Computed values

ordered AlSb<sub>0.5</sub>As<sub>0.5</sub> (#115), Ar<sub>i</sub> center, an ordered alloy
functional: DD-RSH-CAM
closest argon–arsenic distance, charge state +2: 2.78 Å